Simulation summary

| crystal | symmetry | system | method | remark | result |
|---|---|---|---|---|---|
| trigonal Mg2SeS | P3m1, trigonal | Al_Mg defect, site 1b at 1/3 2/3 0.48, in the growth that favours it most | r2SCAN with HSE06 band edges | further charges may be stable | formation energy with Fermi level in mid gap -0.51 eV |
| GaCrNbO6 | P42nm | (110) surface, ending in 3 O over Ga2Cr2Nb2O6 | r2SCAN | - | tensile surface stress averaged over directions 1.5 N/m |
| trigonal AlSiO3 | P-31m, trigonal | Cl_O defect | r2SCAN with HSE06 band edges | - | zero phonon line (hole capture at charge 0) 4.45 eV; relaxation energy (hole capture at charge 0) 1.88 eV; mean phonon energy (hole capture at charge 0) 60 meV; lower bound on the Huang Rhys factor (hole capture at charge 0) 31.3; classical barrier to nonradiative capture (hole capture at charge 0) 0.87 eV; emission peak if radiative (hole capture at charge 0) 2.56 eV |
| cubic Bi12SnO20 | I23, cubic | Zr_Bi defect, in the growth that favours it most | r2SCAN with HSE06 band edges | - | formation energy with Fermi level in mid gap 0.96 eV |
| monoclinic LaSb3Te6 | P2_1/m, monoclinic | F_Te defect, site 2e at 0.6 0.25 0.92 | r2SCAN+rVV10 with HSE06 band edges | - | transition level above valence band (+1/0) 0.39 eV; transition level below conduction band (+1/0) 0.44 eV; transition level above valence band (0/-1) 0.40 eV; transition level below conduction band (0/-1) 0.44 eV |
| TiSiO4 | F-43m | (110) surface, ending in O over TiSiO2, from the bulk band edges | HSE06 | - | electron affinity 4.29 eV |
| Ba4Sn3O10 | I4/mmm | interstitial H, in the growth that favours it most | r2SCAN with HSE06 band edges | - | formation energy with Fermi level at valence band top (charge +1) -1.57 eV; formation energy with Fermi level at valence band top (charge 0) 1.54 eV; formation energy with Fermi level at valence band top (charge -1) 5.35 eV |
| monoclinic AgCu3F9 | P2_1/m, monoclinic | (0 0 1) slab, outermost layer 2 F, subsurface Ag | r2SCAN | - | work function 7.63 eV |
| β-MoSi2 | P6_222, hexagonal | H_i defect | HSE06 | - | transition level above valence band (+1/0) 0.54 eV; transition level below conduction band (+1/0) 0.00 eV |
| trigonal Bi2Mg4O9 | P-3c1, trigonal | Li_Mg defect, site 4d at 1/3 2/3 0.31, in equilibrium with the phases into which the crystal would decompose | r2SCAN with HSE06 band edges | - | formation energy with Fermi level in mid gap 1.36 eV |
| orthorhombic Ag2SnTeSe2 | Cmc2_1, orthorhombic | V_Ag defect, in the growth that favours it most | r2SCAN+rVV10 with HSE06 band edges | - | formation energy with Fermi level at valence band top (charge 0) 0.69 eV; formation energy with Fermi level at valence band top (charge -1) 0.76 eV |
| tetragonal SrEuI2F2 | P4mm, tetragonal | - | HSE06 | - | calculated layer band gap 3.69 eV |